Relaxed structures from a DFT study of Fe on Al's site at the Sb core of the 30° Shockley partial in AlSb (F-43m)

They can include metastable forms and reference structures, such as a clean host or a free molecule. Learned potentials proposed many of the starting structures, and made any amorphous part.

The defect in the dipole's cell (Al287FeSb288, charge -3, net moment 4 μB), relaxed in r2SCAN:
576
Lattice="23.3494 -21.4254 1.0394 22.1577 21.4254 -0.9375 0 0 17.4789" pbc="T T T"
Sb 13.609 10.242 -0.408
Al 16.149 11.125 -0.269
Al 31.298 11.157 -0.322
Sb 18.721 6.672 -0.223
Sb 26.309 6.672 -0.18
Al 21.246 7.556 -0.181
Al 28.823 7.563 -0.236
Sb 21.228 10.234 -0.192
Sb 28.794 10.233 -0.236
Al 23.752 11.125 -0.183
Sb 16.181 13.81 -0.236
Al 18.72 14.696 -0.154
Al 26.281 14.697 -0.169
Al 26.378 4 -0.122
Sb 23.759 13.8 -0.14
Sb 18.787 17.373 -0.059
Sb 26.311 17.369 -0.081
Al 16.49 0.414 0.033
Al 21.326 18.281 -0.028
Al 29.267 -3.116 0.25
Al 14.14 -3.126 0.307
Sb 34.463 -3.907 0.414
Al 11.689 -6.818 0.502
Al 34.444 -6.613 0.52
Sb 11.702 -4.198 0.516
Sb 9.144 -7.619 0.654
Al 6.665 -3.138 0.798
Al 37.024 -3.064 0.911
Sb 6.7 -0.458 1.021
Al 4.257 0.474 1.069
Sb 44.871 -0.463 1.18
Al 42.383 0.448 1.24
Sb 4.613 3.137 1.328
Sb 37.19 -0.404 1.37
Al 7.2 3.986 1.403
Sb 7.244 6.677 1.5
Al 37.578 4.082 1.62
Sb 37.621 6.742 1.66
Al 9.801 7.533 1.68
Sb 12.431 3.035 1.792
Sb 35.069 3.262 1.811
Al 32.586 7.628 1.808
Sb 32.57 10.284 1.837
Al 12.343 11.166 1.752
Al 14.947 3.972 1.92
Sb 14.904 6.663 1.851
Sb 30.093 6.683 1.941
Al 17.434 7.555 1.947
Sb 17.426 10.238 1.929
Sb 10.396 -0.656 2.021
Sb 20.068 3.11 2.05
Al 30.154 4.008 2.004
Sb 22.524 6.671 2.011
Al 25.043 7.559 2.006
Sb 25.015 10.232 1.998
Al 19.958 11.125 1.99
Al 27.534 11.125 1.957
Sb 19.978 13.804 2.033
Sb 27.53 13.792 1.997
Sb 32.739 -0.45 2.118
Sb 27.65 3.11 2.067
Al 22.585 3.995 2.072
Al 22.507 14.698 2.055
Sb 22.56 17.374 2.15
Al 25.088 18.284 2.128
Sb 25.302 -0.458 2.215
Al 12.808 0.384 2.206
Al 20.239 0.439 2.226
Al 27.809 0.437 2.178
Sb 17.748 -0.455 2.252
Sb 20.395 -18.297 2.4
Al 22.919 -17.392 2.365
Sb 22.993 -14.715 2.444
Al 22.99 -6.688 2.446
Sb 22.928 -4.015 2.37
Al 17.871 -3.124 2.395
Al 25.447 -3.129 2.377
Al 17.975 -13.802 2.507
Al 25.525 -13.827 2.455
Sb 17.979 -11.134 2.533
Sb 25.549 -11.147 2.483
Al 28.084 -10.264 2.531
Al 20.495 -10.246 2.484
Sb 20.471 -7.575 2.463
Sb 28.073 -7.584 2.498
Al 15.429 -6.707 2.546
Sb 15.382 -4.047 2.487
Sb 30.563 -4.01 2.477
Al 33.089 -3.075 2.53
Al 30.606 -6.688 2.578
Al 10.414 -3.227 2.646
Al 35.052 0.723 2.619
Sb 33.166 -11.186 2.681
Al 12.942 -10.285 2.67
Sb 12.93 -7.634 2.697
Sb 35.714 -7.557 2.737
Al 7.887 -6.736 2.857
Sb 7.902 -4.082 2.934
Al 38.264 -6.703 2.978
Sb 38.322 -4.022 3.072
Al 8.202 0.414 3.103
Al 40.886 -3.144 3.175
Sb 3.051 -0.458 3.25
Al 0.57 0.456 3.309
Sb 41.141 -0.474 3.409
Al 38.647 0.4 3.51
Sb 8.502 3.068 3.585
Sb 38.799 3.101 3.754
Al 11.091 3.891 3.912
Sb 11.074 6.606 3.898
Al 36.367 7.62 3.865
Al 33.866 4.186 4.007
Sb 33.828 6.823 4
Al 13.607 7.54 4.012
Sb 13.611 10.243 3.962
Al 31.312 11.152 4.044
Sb 18.721 6.671 4.149
Al 28.831 7.575 4.13
Sb 28.8 10.244 4.132
Al 16.148 11.131 4.103
Sb 16.173 13.818 4.138
Sb 16.254 3.101 4.154
Sb 31.424 3.111 4.176
Al 18.778 3.99 4.219
Al 26.379 4 4.245
Sb 26.317 6.674 4.188
Al 21.247 7.557 4.189
Sb 21.231 10.235 4.177
Al 23.756 11.129 4.187
Sb 23.77 13.805 4.227
Al 18.714 14.698 4.221
Al 26.294 14.705 4.199
Al 31.518 0.415 4.327
Sb 23.87 3.109 4.267
Sb 18.773 17.375 4.324
Sb 26.345 17.381 4.282
Al 21.312 18.281 4.349
Sb 21.535 -0.453 4.409
Sb 29.02 -0.458 4.407
Al 16.437 0.429 4.407
Al 24.034 0.437 4.391
Sb 24.162 -18.29 4.543
Al 21.655 -3.125 4.547
Sb 13.939 -0.482 4.488
Al 19.143 -17.399 4.602
Al 26.709 -17.393 4.558
Sb 26.784 -14.713 4.643
Al 21.735 -13.824 4.637
Sb 24.26 -7.581 4.64
Sb 19.149 -4.019 4.58
Sb 26.73 -4.023 4.585
Al 29.253 -3.121 4.626
Sb 19.215 -14.72 4.676
Al 29.332 -13.837 4.713
Sb 21.753 -11.146 4.666
Sb 29.362 -11.148 4.729
Al 16.722 -10.251 4.732
Al 24.278 -10.257 4.664
Sb 16.699 -7.588 4.721
Al 19.207 -6.688 4.651
Al 26.788 -6.698 4.669
Al 14.107 -3.146 4.659
Sb 14.214 -11.153 4.832
Al 31.904 -10.259 4.842
Sb 31.916 -7.56 4.786
Sb 34.48 -3.906 4.779
Al 11.652 -6.708 4.873
Al 34.45 -6.614 4.886
Sb 11.612 -4.042 4.88
Sb 9.142 -7.612 5.024
Al 6.716 -3.14 5.16
Al 35.11 0.722 5.234
Al 37.063 -3.099 5.26
Sb 6.911 -0.46 5.301
Al 4.41 0.451 5.394
Sb 44.814 -0.462 5.579
Al 42.32 0.448 5.648
Sb 37.421 -0.472 5.72
Sb 4.637 3.127 5.689
Al 7.212 3.982 5.765
Sb 7.252 6.674 5.859
Al 37.603 4.085 5.958
Sb 37.63 6.744 6.027
Sb 35.112 3.238 6.135
Al 9.805 7.532 6.054
Al 12.343 11.167 6.122
Sb 12.409 3.049 6.183
Sb 14.901 6.661 6.228
Al 32.58 7.641 6.212
Sb 32.568 10.295 6.223
Al 14.944 3.969 6.311
Al 30.145 4.015 6.341
Sb 30.088 6.69 6.31
Al 17.434 7.553 6.32
Sb 17.427 10.236 6.297
Al 27.534 11.124 6.328
Sb 20.077 3.112 6.424
Sb 27.642 3.111 6.436
Al 22.594 3.997 6.443
Sb 22.527 6.672 6.38
Al 25.046 7.56 6.373
Sb 25.016 10.233 6.367
Al 19.961 11.123 6.359
Sb 19.985 13.801 6.399
Sb 27.529 13.792 6.372
Al 22.514 14.7 6.421
Sb 32.956 -0.389 6.471
Sb 22.575 17.376 6.51
Al 25.105 18.289 6.488
Sb 17.758 -0.455 6.589
Sb 25.275 -0.461 6.604
Al 20.251 0.44 6.572
Al 27.77 0.438 6.578
Al 22.91 -17.393 6.739
Sb 22.926 -4.017 6.747
Al 12.66 0.404 6.658
Sb 20.382 -18.297 6.774
Sb 22.989 -14.715 6.816
Al 25.521 -13.821 6.827
Sb 20.471 -7.576 6.839
Al 22.989 -6.69 6.82
Sb 15.375 -4.032 6.843
Sb 30.588 -3.986 6.84
Al 17.871 -3.125 6.753
Al 25.443 -3.131 6.751
Al 17.981 -13.802 6.876
Sb 17.982 -11.135 6.909
Sb 25.55 -11.141 6.852
Al 28.086 -10.257 6.902
Al 20.497 -10.247 6.857
Sb 28.083 -7.574 6.867
Al 15.427 -6.698 6.905
Al 30.617 -6.671 6.943
Al 33.119 -3.04 6.887
Al 12.94 -10.277 7.022
Sb 12.927 -7.624 7.024
Sb 33.168 -11.188 7.05
Sb 35.71 -7.556 7.109
Al 10.402 -3.23 7.144
Al 7.884 -6.737 7.233
Sb 7.889 -4.083 7.328
Al 38.257 -6.699 7.36
Sb 38.304 -4.016 7.469
Al 40.865 -3.135 7.557
Sb 10.434 -0.642 7.588
Sb 3.117 -0.452 7.563
Al 8.064 0.445 7.574
Al 0.626 0.454 7.638
Sb 41.048 -0.457 7.827
Al 38.546 0.476 7.967
Sb 8.475 3.092 7.97
Sb 38.782 3.15 8.138
Al 36.365 7.62 8.231
Al 11.078 3.889 8.32
Al 33.864 4.064 8.35
Sb 11.068 6.606 8.275
Sb 13.61 10.244 8.332
Sb 33.853 6.733 8.358
Al 13.602 7.542 8.389
Al 31.3 11.164 8.418
Sb 16.266 3.103 8.531
Sb 31.388 3.138 8.534
Sb 18.726 6.678 8.52
Al 28.825 7.566 8.504
Sb 21.232 10.238 8.548
Sb 28.796 10.237 8.503
Al 16.151 11.126 8.472
Sb 16.182 13.811 8.503
Al 31.603 0.475 8.615
Sb 23.87 3.107 8.641
Al 18.783 3.999 8.591
Al 26.381 4.001 8.618
Sb 26.311 6.674 8.56
Al 21.252 7.561 8.56
Al 23.757 11.13 8.557
Sb 23.766 13.805 8.599
Al 18.722 14.696 8.585
Al 26.288 14.706 8.571
Sb 29.096 -0.448 8.743
Sb 18.79 17.373 8.68
Sb 26.328 17.379 8.657
Al 21.331 18.281 8.711
Sb 14.049 -0.463 8.822
Sb 21.5 -0.453 8.787
Al 16.521 0.432 8.775
Al 24.003 0.434 8.771
Sb 24.175 -18.291 8.905
Al 26.72 -17.396 8.919
Al 21.642 -3.124 8.917
Al 19.144 -17.393 8.98
Sb 19.215 -14.716 9.049
Sb 26.789 -14.715 9.006
Al 21.736 -13.822 9.01
Sb 21.757 -11.145 9.037
Al 24.282 -10.255 9.035
Sb 24.267 -7.578 9.01
Al 19.195 -6.685 9.021
Al 26.795 -6.692 9.037
Sb 19.133 -4.014 8.951
Sb 26.741 -4.015 8.953
Al 14.117 -3.137 9.031
Al 29.268 -3.116 8.989
Al 29.337 -13.845 9.079
Sb 29.363 -11.154 9.096
Al 16.711 -10.249 9.1
Sb 16.684 -7.582 9.09
Sb 14.197 -11.141 9.201
Al 31.901 -10.255 9.207
Sb 31.911 -7.557 9.154
Sb 34.463 -3.907 9.153
Al 11.69 -6.802 9.25
Al 34.444 -6.613 9.258
Sb 11.677 -4.177 9.263
Sb 9.145 -7.611 9.397
Al 6.686 -3.118 9.541
Al 37.024 -3.064 9.65
Sb 6.777 -0.436 9.749
Al 4.31 0.464 9.799
Sb 44.883 -0.463 9.918
Al 42.391 0.447 9.978
Sb 37.189 -0.404 10.109
Sb 4.618 3.135 10.066
Al 7.2 3.986 10.157
Sb 7.246 6.679 10.237
Al 37.577 4.083 10.359
Sb 37.621 6.743 10.399
Al 9.797 7.549 10.423
Al 32.586 7.632 10.548
Al 12.344 11.171 10.492
Sb 12.423 3.047 10.566
Sb 35.069 3.262 10.551
Sb 14.905 6.669 10.597
Sb 32.571 10.289 10.577
Al 14.945 3.978 10.685
Al 30.155 4.01 10.744
Sb 30.094 6.685 10.68
Al 17.436 7.558 10.692
Al 25.044 7.561 10.746
Sb 17.428 10.241 10.67
Sb 25.016 10.234 10.738
Al 19.96 11.127 10.73
Al 27.534 11.127 10.698
Sb 27.531 13.794 10.738
Sb 20.073 3.113 10.798
Sb 27.651 3.111 10.807
Al 22.589 3.997 10.814
Sb 22.525 6.672 10.752
Sb 19.981 13.806 10.772
Al 22.511 14.701 10.794
Sb 10.389 -0.644 10.905
Sb 32.739 -0.45 10.858
Al 27.809 0.438 10.918
Sb 22.567 17.377 10.888
Al 25.097 18.287 10.866
Sb 25.302 -0.458 10.955
Sb 17.737 -0.448 11.004
Al 12.796 0.397 11.021
Al 20.231 0.441 10.963
Sb 20.398 -18.298 11.139
Al 22.923 -17.394 11.103
Sb 22.928 -4.014 11.111
Al 17.86 -3.118 11.132
Al 25.447 -3.129 11.116
Sb 22.995 -14.717 11.184
Al 17.975 -13.802 11.247
Al 25.527 -13.828 11.195
Sb 25.55 -11.148 11.222
Al 20.496 -10.246 11.224
Sb 20.471 -7.574 11.203
Sb 28.074 -7.585 11.238
Al 22.99 -6.687 11.186
Sb 15.363 -4.021 11.227
Sb 30.563 -4.01 11.216
Sb 17.979 -11.134 11.274
Al 28.085 -10.266 11.271
Al 15.42 -6.686 11.281
Al 30.606 -6.689 11.317
Al 33.089 -3.074 11.269
Sb 33.165 -11.175 11.415
Al 12.94 -10.272 11.413
Sb 12.924 -7.618 11.447
Al 10.412 -3.215 11.432
Al 35.051 0.723 11.359
Sb 35.715 -7.553 11.475
Al 7.886 -6.731 11.602
Al 38.265 -6.701 11.717
Sb 7.9 -4.078 11.682
Sb 38.323 -4.021 11.81
Al 40.887 -3.144 11.913
Al 8.208 0.429 11.916
Sb 3.08 -0.455 11.982
Al 0.592 0.454 12.043
Sb 41.143 -0.474 12.145
Al 38.649 0.4 12.247
Sb 8.507 3.089 12.334
Sb 38.8 3.101 12.492
Sb 11.07 6.63 12.63
Al 36.367 7.621 12.602
Al 11.099 3.922 12.706
Al 33.866 4.187 12.746
Sb 33.828 6.824 12.739
Sb 13.612 10.252 12.701
Al 13.604 7.551 12.758
Al 16.15 11.136 12.844
Al 31.313 11.157 12.785
Sb 16.25 3.102 12.905
Sb 31.424 3.112 12.915
Sb 18.722 6.673 12.891
Sb 26.318 6.675 12.928
Al 21.246 7.558 12.93
Al 28.831 7.576 12.87
Sb 21.231 10.236 12.917
Sb 28.801 10.245 12.871
Al 23.755 11.129 12.927
Sb 16.175 13.822 12.877
Al 26.292 14.704 12.94
Sb 23.87 3.109 13.009
Al 18.768 3.991 12.962
Al 26.379 4 12.985
Sb 23.769 13.805 12.967
Al 18.716 14.7 12.96
Sb 26.34 17.379 13.026
Sb 21.528 -0.452 13.148
Sb 29.02 -0.458 13.147
Al 24.028 0.437 13.129
Al 31.518 0.415 13.067
Sb 18.774 17.377 13.062
Al 21.314 18.282 13.086
Al 16.385 0.42 13.153
Sb 24.166 -18.291 13.282
Al 19.145 -17.4 13.34
Al 26.712 -17.395 13.298
Sb 19.141 -4.014 13.317
Sb 26.73 -4.024 13.324
Al 21.648 -3.123 13.284
Sb 13.89 -0.422 13.321
Sb 19.216 -14.72 13.414
Sb 26.788 -14.714 13.382
Al 21.736 -13.824 13.376
Sb 21.753 -11.146 13.405
Al 24.279 -10.257 13.403
Sb 24.26 -7.581 13.38
Al 19.203 -6.682 13.388
Al 26.788 -6.698 13.408
Al 14.097 -3.073 13.4
Al 29.253 -3.121 13.366
Al 29.336 -13.839 13.455
Sb 29.363 -11.15 13.469
Al 16.72 -10.242 13.468
Sb 16.694 -7.578 13.454
Sb 31.916 -7.558 13.526
Sb 34.481 -3.906 13.518
Sb 14.214 -11.152 13.569
Al 31.905 -10.258 13.583
Al 11.651 -6.68 13.628
Al 34.451 -6.613 13.626
Sb 11.614 -4.015 13.662
Sb 9.145 -7.608 13.766
Al 6.711 -3.143 13.909
Al 37.064 -3.098 13.999
Al 35.109 0.722 13.973
Sb 6.895 -0.466 14.08
Al 4.404 0.452 14.153
Sb 44.819 -0.46 14.308
Al 42.323 0.448 14.382
Sb 4.634 3.128 14.431
Sb 37.421 -0.471 14.457
Al 7.211 3.98 14.512
Sb 7.254 6.674 14.603
Al 37.604 4.084 14.696
Sb 37.63 6.743 14.764
Al 9.807 7.536 14.795
Sb 12.391 2.965 14.884
Sb 35.113 3.238 14.874
Al 12.343 11.17 14.863
Al 14.873 3.962 15.034
Sb 14.901 6.66 14.964
Sb 30.088 6.689 15.049
Al 32.58 7.64 14.951
Sb 17.428 10.239 15.036
Sb 32.569 10.293 14.962
Al 30.144 4.014 15.081
Sb 22.525 6.67 15.12
Al 17.427 7.556 15.059
Al 25.043 7.557 15.112
Sb 25.013 10.229 15.107
Al 19.96 11.125 15.099
Al 27.531 11.119 15.068
Sb 19.983 13.802 15.138
Sb 27.522 13.785 15.112
Sb 32.956 -0.39 15.211
Sb 20.072 3.111 15.164
Sb 27.642 3.111 15.176
Al 22.587 3.994 15.183
Al 22.512 14.699 15.16
Sb 22.568 17.375 15.25
Al 25.096 18.287 15.228
Sb 17.749 -0.452 15.324
Sb 25.272 -0.462 15.342
Al 20.238 0.438 15.311
Al 27.767 0.437 15.317
Sb 20.383 -18.297 15.513
Al 22.911 -17.393 15.477
Sb 22.923 -4.016 15.484
Al 17.86 -3.118 15.491
Al 25.44 -3.131 15.489
Fe 12.61 0.386 15.482
Sb 22.99 -14.715 15.554
Al 17.981 -13.799 15.613
Al 25.523 -13.822 15.566
Sb 17.98 -11.132 15.644
Sb 25.551 -11.142 15.592
Al 28.088 -10.258 15.642
Al 20.496 -10.245 15.594
Sb 20.469 -7.574 15.576
Sb 28.083 -7.575 15.607
Al 15.426 -6.684 15.64
Al 22.987 -6.688 15.558
Sb 15.365 -4.024 15.573
Sb 30.588 -3.988 15.58
Al 33.12 -3.04 15.626
Al 30.618 -6.673 15.684
Sb 33.167 -11.184 15.791
Al 12.941 -10.281 15.759
Sb 12.932 -7.63 15.759
Sb 35.711 -7.554 15.849
Al 10.381 -3.201 15.932
Al 7.877 -6.745 15.973
Al 38.258 -6.698 16.099
Sb 7.88 -4.097 16.074
Sb 38.304 -4.015 16.208
Al 40.865 -3.134 16.295
Sb 3.093 -0.454 16.306
Sb 10.434 -0.594 16.387
Al 8.029 0.415 16.372
Al 0.609 0.456 16.378
Sb 41.049 -0.456 16.563
Al 38.547 0.476 16.704
Sb 8.471 3.075 16.711
Sb 38.782 3.15 16.877
Al 11.092 3.869 16.99
Sb 11.067 6.594 17.012
Al 36.366 7.615 16.969
Al 33.864 4.063 17.089
Sb 33.853 6.732 17.097
Al 13.597 7.539 17.118
Sb 16.246 3.089 17.244
Sb 31.388 3.137 17.273
Al 18.76 3.99 17.323
Al 31.602 0.475 17.354
Sb 23.868 3.106 17.38
Sb 14.041 -0.491 17.523
Sb 21.499 -0.453 17.523
Sb 29.096 -0.449 17.482
Al 24.001 0.433 17.51
Sb 24.171 -18.291 17.645
Al 19.144 -17.392 17.718
Al 26.716 -17.395 17.658
Sb 26.788 -14.714 17.746
Al 21.735 -13.821 17.748
Sb 24.266 -7.578 17.748
Sb 19.132 -4.015 17.686
Sb 26.74 -4.015 17.691
Al 21.64 -3.124 17.655
Sb 19.214 -14.714 17.787
Al 29.338 -13.845 17.818
Sb 29.363 -11.154 17.837
Sb 21.756 -11.144 17.775
Al 24.281 -10.254 17.774
Al 16.712 -10.249 17.837
Sb 16.684 -7.582 17.823
Al 19.195 -6.684 17.759
Al 26.794 -6.692 17.776
Sb 14.199 -11.148 17.937
Sb 31.911 -7.56 17.897
Al 31.903 -10.259 17.951
